crystal & space group & theory & result \\
\hline
Zn8Se7S & F-43m & r2SCAN meta-GGA & α$_e$ 0.399; electron polaron binding energy 13 meV; polaronic electron mass 0.15 m0; hole Fröhlich coupling constant 0.875; hole-polaron binding energy E$_b$ 28 meV; polaronic hole mass 0.83 m0 \\
Be$_3$(AsO$_4$)$_2$·2H$_2$O & #15 & r2SCAN meta-GGA & α$_e$ 2.27; electron polaron binding energy 183 meV; polaronic electron mass 0.86 m0; hole Fröhlich coupling constant 5.59; mean LO phonon frequency ω$_{LO}$ 78 meV \\
SrSnSiO$_5$ & #15 & r2SCAN meta-GGA & α$_e$ 2.64; electron polaron binding energy 139 meV; polaronic electron mass 0.74 m0; mean LO phonon frequency ω$_{LO}$ 51 meV \\
rubidium tungstate & #12 & r2SCAN meta-GGA & α$_e$ 4.29; electron polaron binding energy 116 meV; polaronic electron mass 1.6 m0; hole Fröhlich coupling constant 11.9; mean LO phonon frequency ω$_{LO}$ 25 meV \\
KCuTe & #194 & r2SCAN+rVV10 and r2SCAN & α$_e$ 0.444; electron polaron binding energy 8.7 meV; polaronic electron mass 0.15 m0; hole Fröhlich coupling constant 0.753; hole-polaron binding energy E$_b$ 15 meV; polaronic hole mass 0.48 m0 \\
yttrium dititanate & #36 & r2SCAN meta-GGA & α$_e$ 6.21; mean LO phonon frequency ω$_{LO}$ 65 meV \\
C$_3$H$_4$KN$_7$O & #4 & r2SCAN+rVV10 and r2SCAN & α$_e$ 7.23; mean LO phonon frequency ω$_{LO}$ 35 meV \\
orthorhombic Ru$_2$Ge$_3$ & - & r2SCAN meta-GGA & α$_e$ 1.15; electron polaron binding energy 29 meV; polaronic electron mass 2.6 m0; hole Fröhlich coupling constant 0.361; hole-polaron binding energy E$_b$ 9.1 meV; polaronic hole mass 0.26 m0 \\
BaSr$_3$F$_8$ & #221 & r2SCAN meta-GGA & α$_e$ 3.96; electron polaron binding energy 194 meV; polaronic electron mass 1.4 m0; hole Fröhlich coupling constant 9.28; mean LO phonon frequency ω$_{LO}$ 46 meV \\
β-barium orthotitanate & - & r2SCAN meta-GGA & α$_e$ 3.75; electron polaron binding energy 178 meV; polaronic electron mass 2.6 m0; hole Fröhlich coupling constant 6.41; mean LO phonon frequency ω$_{LO}$ 45 meV \\
Na$_2$NiO$_2$ & #36 & r2SCAN+U & α$_e$ 4.44; electron polaron binding energy 232 meV; mean LO phonon frequency ω$_{LO}$ 51 meV \\
Ag2In2Te3S & C2 & r2SCAN+rVV10 and r2SCAN & α$_e$ 0.197; electron polaron binding energy 4.2 meV; polaronic electron mass 0.081 m0; hole Fröhlich coupling constant 0.403; hole-polaron binding energy E$_b$ 8.7 meV; mean LO phonon frequency ω$_{LO}$ 22 meV \\
cesium cyclopentadienide & #62 & r2SCAN+rVV10 and r2SCAN & α$_e$ 3.54; electron polaron binding energy 79 meV; polaronic electron mass 3.6 m0; mean LO phonon frequency ω$_{LO}$ 22 meV \\
AgInTeSe & #24 & r2SCAN+rVV10 and r2SCAN & α$_e$ 0.165; electron polaron binding energy 3.5 meV; polaronic electron mass 0.063 m0; hole Fröhlich coupling constant 0.397; hole-polaron binding energy E$_b$ 8.4 meV; mean LO phonon frequency ω$_{LO}$ 21 meV \\
BaSrZn$_2$F$_8$ & #82 & r2SCAN meta-GGA & α$_e$ 5.69; hole Fröhlich coupling constant 14.6; mean LO phonon frequency ω$_{LO}$ 33 meV \\
zinc-blende gallium phosphide & #216 & r2SCAN meta-GGA & α$_e$ 0.184; electron polaron binding energy 9.1 meV; polaronic electron mass 0.33 m0; hole Fröhlich coupling constant 0.211; hole-polaron binding energy E$_b$ 10 meV; polaronic hole mass 0.45 m0 \\
Ag$_2$GeSeS$_2$ & #36 & r2SCAN meta-GGA & α$_e$ 0.345; electron polaron binding energy 8.3 meV; polaronic electron mass 0.15 m0; mean LO phonon frequency ω$_{LO}$ 24 meV \\
Ac2O3 & P-3m1 & r2SCAN meta-GGA & α$_e$ 1.76; electron polaron binding energy 103 meV; polaronic electron mass 0.46 m0; mean LO phonon frequency ω$_{LO}$ 57 meV \\
SrGe$_2$B$_2$O$_8$ & #62 & r2SCAN meta-GGA & α$_e$ 2.32; electron polaron binding energy 162 meV; polaronic electron mass 0.83 m0; hole Fröhlich coupling constant 12.4; mean LO phonon frequency ω$_{LO}$ 68 meV \\
MgIn2HfO6 & R3 & r2SCAN meta-GGA & α$_e$ 1.39; electron polaron binding energy 104 meV; polaronic electron mass 0.44 m0; hole Fröhlich coupling constant 5.25; hole-polaron binding energy E$_b$ 417 meV; polaronic hole mass 22 m0 \\
CaGa2S4 & Fddd & r2SCAN meta-GGA & α$_e$ 1.54; electron polaron binding energy 57 meV; polaronic electron mass 0.87 m0; hole Fröhlich coupling constant 1.96; hole-polaron binding energy E$_b$ 73 meV; polaronic hole mass 1.5 m0 \\
BiB$_2$O$_4$(OH) & #144 & r2SCAN meta-GGA & α$_e$ 4.09; electron polaron binding energy 230 meV; polaronic electron mass 3.7 m0; hole Fröhlich coupling constant 6.28; mean LO phonon frequency ω$_{LO}$ 53 meV \\
lithiowodginite (LiTa$_3$O$_8$) & - & r2SCAN meta-GGA & α$_e$ 2.71; electron polaron binding energy 234 meV; polaronic electron mass 2.5 m0; hole Fröhlich coupling constant 3.71; hole-polaron binding energy E$_b$ 324 meV; polaronic hole mass 7.5 m0 \\
K$_4$PdP$_2$S$_8$ & #2 & r2SCAN+rVV10 and r2SCAN & α$_e$ 4.83; electron polaron binding energy 119 meV; mean LO phonon frequency ω$_{LO}$ 22 meV \\